1. CuZnMo₂O₈ (P1, No. 1): r2SCAN+U average partial charge on copper by Bader partitioning 1.38 e, average partial charge on zinc by Bader partitioning 1.45 e, average partial charge on molybdenum by Bader partitioning 2.79 e, average partial charge on oxygen by Bader partitioning -1.05 e